## interstitial-type H defect near the boundary of non-crystalline ZrO2 on non-crystalline Al2O3, depth of 2.7 Å in amorphous Al2O3 from interface 1, 1 O neighbor(s) in charge state +1, 1 Al neighbor(s) in charge state -1
HSE06 hybrid DFT results
remark: one site in one model
total spin moment in charge state -1: 0.00 Bohr magnetons
d_min of the H atom (bond to Al, q = -1): 1.635 Å
intrinsic atomic orbital charge, H atom, q = -1: -0.28 e

## carbon dangling bond (three silicon neighbors) with added fluorine near the interface between SiO2 and the polar faces of 4H-SiC, depth 0.9 Å in the 4H-SiC, SiO2 on C-face (000-1), interface 2
HSE06 hybrid DFT results
remark: one site in one model
total spin moment in charge state 0: 0.00 Bohr magnetons
d_min of the F atom (bond to C, q = 0): 1.422 Å
intrinsic atomic orbital charge, F atom, q = 0: -0.31 e

## isolated O atom on suspended monolayer h-BN with one B monovacancy, at the penetration transition state
rev-vdW-DF2 on r²SCAN+rVV10 geometries results
remark: a lower path may be missing
net spin magnetisation: 1 Bohr magnetons

## an O vacancy with added N near the interface of amorphous Al2O3 on amorphous InGaZn4O7, 0.2 Å into the amorphous Al2O3 from interface 1
HSE06 hybrid DFT results
remark: one site in one model
total spin moment in charge state 0: 1 Bohr magnetons
d_min of the N atom (bond to Ga, q = 0): 1.91 Å
intrinsic atomic orbital charge, N atom, q = 0: -0.95 e
Hirshfeld spin moment of the N atom carrying the most spin, charge state 0: 0.62 Bohr magnetons

## interstitial S inside the layer in free-standing monolayer WS2 (2H) under 4% biaxial tension
HSE06 hybrid DFT results
remark: the same atoms are lower as another defect; such sites, shapes and spins missed their lab check
total spin moment, charge state +1: 1 Bohr magnetons
total spin moment, charge state 0: 0.0 Bohr magnetons
total spin moment, charge state -1: 1 Bohr magnetons
total spin moment, charge state -2: 0.0 Bohr magnetons

## Zn_Sn substitutional impurity in free-standing monolayer SnS with a puckered honeycomb lattice
HSE06 hybrid DFT results
remark: such sites, shapes and spins missed their lab check
total spin moment, charge state 0: 0.0 Bohr magnetons
distance from Zn to the nearest S atom, charge state q = 0: 2.26 Å
q_Bader(Zn), charge state 0: 0.94 e
total spin moment, charge state -1: 1 Bohr magnetons
distance from Zn to the nearest S atom, charge state q = -1: 2.34 Å
q_Bader(Zn), charge state -1: 0.96 e

## single Br atom on freestanding graphene with a pore formed by removing one C₆ ring and replacing the 6 edge atoms with N, at the penetration transition state
HSE06-D3(BJ) on r²SCAN+rVV10 geometries results
remark: the spin state depends on the k-mesh
net spin magnetisation: 1.83 Bohr magnetons

## P on S's site in free-standing monolayer MoSSe (Janus 2H)
HSE06 hybrid DFT results
remark: such sites, shapes and spins missed their lab check
total spin moment, charge state +1: 0.0 Bohr magnetons
distance from P to the nearest Mo atom, charge state q = +1: 2.32 Å
q_Bader(P), charge state +1: -0.35 e
total spin moment, charge state 0: 1 Bohr magnetons
distance from P to the nearest Mo atom, charge state q = 0: 2.37 Å
q_Bader(P), charge state 0: -0.39 e

## V_O near the a-Al2O3/a-In3GaZn2O8 interface, distance to interface 2 = 1.4 Å, in a-In3GaZn2O8, nearest neighbors 1 × Ga, 2 × In, 1 × Zn
HSE06 hybrid DFT results
remark: one site in one model
total spin moment in charge state +2: 0.00 Bohr magnetons
closest Ga···Zn approach across the vacancy at charge state +2: 3.12 Å

## 2% biaxially compressed free-standing ML 2H-MoS2 containing one S_Mo defect
HSE06 hybrid DFT results
remark: may be a broken-symmetry spin state; such sites, shapes and spins missed their lab check
total spin moment, charge state 0: 0.0 Bohr magnetons

## interstitial H near the interface of Al2O3 on Al0.25Ga0.75N(0001), 4.6 Å into the Al0.25Ga0.75N from interface 1, the Ga face, (0001), of Al0.25Ga0.75N against Al2O3, bonded to 1 N at charge +1, bonded to 1 Al + 2 Ga at charge -1
HSE06 hybrid DFT results
remark: one site in one model
total spin moment in charge state +1: 0.00 Bohr magnetons
d_min of the H atom (bond to N, q = +1): 1.012 Å
intrinsic atomic orbital charge, H atom, q = +1: 0.24 e

## isolated Li adatom on an unsupported InSe monolayer
HSE06 hybrid DFT results
remark: a carrier spreads over the cell; such sites, shapes and spins missed their lab check
total spin moment, charge state 0: 1 Bohr magnetons
distance from Li to the nearest Se atom, charge state q = 0: 2.58 Å
h_Li above the outer atomic plane (q = 0): 1.17 Å
q_Bader(Li), charge state 0: 0.90 e

## an O vacancy with added 2 F near the interface of amorphous HfO2 on amorphous InGa3Zn2O8, 0.1 Å into the amorphous HfO2 from interface 2
HSE06 hybrid DFT results
remark: one site in one model
total spin moment in charge state +2: 0.00 Bohr magnetons

## near-interfacial (V_O + N) defect in the a-Al2O3/bixbyite In2O3(001) heterostructure, depth in a-Al2O3 = 1.2 Å, relative to interface 1
HSE06 hybrid DFT results
remark: one site in one model
total spin moment in charge state +2: 1 Bohr magnetons
d_min of the N atom (bond to O, q = +2): 1.375 Å
intrinsic atomic orbital charge, N atom, q = +2: -0.29 e
Hirshfeld spin moment of the N atom carrying the most spin, charge state +2: 0.70 Bohr magnetons

## Si dangling bond (backed by three N) with P in place of the Si near the interface of Si3N4 on the polar faces of GaN, 1.0 Å from the N-face GaN (000-1) interface (interface 2) into the amorphous Si3N4
HSE06 hybrid DFT results
remark: one site in one model
total spin moment in charge state 0: 0.00 Bohr magnetons
d_min of the P atom (bond to N, q = 0): 1.743 Å
intrinsic atomic orbital charge, P atom, q = 0: 0.99 e

## substitutional W on the Ga site plus added H near the a-SiO2/a-InGaZnO4 heterointerface (interface model 2), depth in a-InGaZnO4 = 2.5 Å, relative to interface 1
HSE06 hybrid DFT results
remark: one site in one model; the passivant doesn't stay bonded at the defect; its depth differs with its charge
total spin moment in charge state +1: 1 Bohr magnetons
Hirshfeld spin moment of the W atom carrying the most spin, charge state +1: 0.75 Bohr magnetons